Calculated properties

Crystal & System & Method & Remark & Result \\
\hline
amorphous GaZnO_x (Ga/Zn = 2/1) & Zn atom (neighbours O at 1.87, 1.91, 2.03 and 2.05 Å; nearest metal Zn at 2.72 Å; 6.49 Å from the defect) at an O vacancy holding one H (charge 0; as H on metal; the missing O was bonded to 2 Ga and 1 Zn; nearest metals Ga at 1.8 Å, Ga at 1.9 Å, Zn at 3.3 Å, Ga at 3.3 Å and Ga at 3.3 Å) & LAK on r²SCAN geometries & a learned potential made the glass; the structure isn't a minimum in HSE06; it may ionize in a larger cell; this form is never the stable one in HSE06 & s-orbital spin population in the atom's PAW sphere 0.003 electrons; p spin population ρ$_{p}$ inside the atom's PAW sphere 0.002 electrons; d spin density integrated over the atom's PAW sphere 0.001 electrons \\
cubic In$_{2}$O$_{3}$ & substitutional Sn impurity at the In site adjacent to an In vacancy, on the In site with 6 O neighbours at a mean 2.18 Å and the In site with 6 O neighbours at a mean 2.19 Å, net spin 1 μB at charge +1 and 0 μB at charge 0 & DD-r²SCAN + one-dimensional multiphonon theory with HSE06 coupling & one charge is never the lowest (negative U); other routes probably dominate; such values missed their lab check badly, and real capture can be far faster & direct multiphonon-emission cross section for conduction-band electron capture at 300 K, q = +1 3.4e-17 cm² \\
Mg_4 cluster on monolayer MoTe$_{2}$ & lowest form found, unreacted with the surface & rev-vdW-DF2 & the same calculation in r2SCAN+rVV10 missed its lab check; the program warned about an electronic state & energy to remove one atom from the cluster as an isolated adatom 0.33 eV \\
Si & substitutional Au dopant adjacent to a substitutional Ga dopant, charge 0, spin 1, about C3v symmetry, nucleus: Si with 3 Si at 2.34 to 2.36 Å and 1 Au at 2.42 Å, 2.42 Å from the atom with the most spin, mean of 3 alike & DD-PBE0 on HSE06 geometries & the ground state is unsure & integrated spin magnetization in the atom's Voronoi volume 0.231 electrons \\